Ca3Al2Ge3O12 in Ia-3d, at a temperature of 600 K
functional: r2SCAN meta-GGA
frequency at which the normalised accumulated lattice thermal conductivity for 100 nm crystallites reaches 50%: 85 1/cm
frequency at which the normalised accumulated lattice thermal conductivity for 100 nm crystallites reaches 90%: 220 1/cm

silver(II) disulfate in P-1, at a temperature of 300 K
functional: r2SCAN meta-GGA
frequency at which the normalised accumulated lattice thermal conductivity for 100 nm crystallites reaches 90%: 288 1/cm

NiSO4·H2O in C2/c, at 300 K
functional: r2SCAN+U
frequency at which the normalised accumulated lattice thermal conductivity for 100 nm crystallites reaches 90%: 221 1/cm

BiTiSbO6 in P312, at a temperature of 300 K
functional: r2SCAN meta-GGA
frequency at which the normalised accumulated lattice thermal conductivity for 100 nm crystallites reaches 50%: 114 1/cm
frequency at which the normalised accumulated lattice thermal conductivity for 100 nm crystallites reaches 90%: 412 1/cm

Cu3Mo2O9 in P-1, at a temperature of 300 K
functional: r2SCAN meta-GGA
frequency at which the normalised accumulated lattice thermal conductivity for 100 nm crystallites reaches 50%: 61 1/cm

ammoniated mercury in Pmma, at a temperature of 300 K
functional: r2SCAN+rVV10
frequency at which the normalised accumulated lattice thermal conductivity for 100 nm crystallites reaches 50%: 58 1/cm

KV(SO4)2 in C2/m, at a temperature of 300 K
functional: r2SCAN+U
frequency at which the normalised accumulated lattice thermal conductivity for 100 nm crystallites reaches 50%: 104 1/cm

quadruple perovskite NdCu3Fe4O12, at a temperature of 600 K
functional: r2SCAN+U
frequency at which the normalised accumulated lattice thermal conductivity for 100 nm crystallites reaches 50%: 80 1/cm
frequency at which the normalised accumulated lattice thermal conductivity for 100 nm crystallites reaches 90%: 268 1/cm

thallium(I) orthoborate in P63/m, at a temperature of 300 K
functional: r2SCAN meta-GGA
frequency at which the normalised accumulated lattice thermal conductivity for 100 nm crystallites reaches 90%: 152 1/cm

GeVO4 in I-4, at a temperature of 300 K
functional: r2SCAN+U
frequency at which the normalised accumulated lattice thermal conductivity for 100 nm crystallites reaches 50%: 71 1/cm
frequency at which the normalised accumulated lattice thermal conductivity for 100 nm crystallites reaches 90%: 215 1/cm

Se2S in P1, at a temperature of 300 K
functional: r2SCAN+rVV10
frequency at which the normalised accumulated lattice thermal conductivity for 100 nm crystallites reaches 50%: 32 1/cm
frequency at which the normalised accumulated lattice thermal conductivity for 100 nm crystallites reaches 90%: 123 1/cm

CaMg3(CO3)4 in R32, at 600 K
functional: r2SCAN meta-GGA
frequency at which the normalised accumulated lattice thermal conductivity for 100 nm crystallites reaches 50%: 119 1/cm

PbFe2(AsO4)2(OH)2 in C2/m, at a temperature of 300 K
functional: r2SCAN+U
frequency at which the normalised accumulated lattice thermal conductivity for 100 nm crystallites reaches 90%: 347 1/cm

Gd2Zn(SO4)2(TeO3)2 in P-1, at 300 K
functional: r2SCAN meta-GGA
frequency at which the normalised accumulated lattice thermal conductivity for 100 nm crystallites reaches 90%: 192 1/cm

A-site-ordered perovskite TbCu3Fe4O12, at a temperature of 600 K
functional: r2SCAN+U
frequency at which the normalised accumulated lattice thermal conductivity for 100 nm crystallites reaches 50%: 115 1/cm
frequency at which the normalised accumulated lattice thermal conductivity for 100 nm crystallites reaches 90%: 496 1/cm

K2PdC2 in P-3m1, at a temperature of 300 K
functional: r2SCAN meta-GGA
frequency at which the normalised accumulated lattice thermal conductivity for 100 nm crystallites reaches 50%: 93 1/cm
frequency at which the normalised accumulated lattice thermal conductivity for 100 nm crystallites reaches 90%: 405 1/cm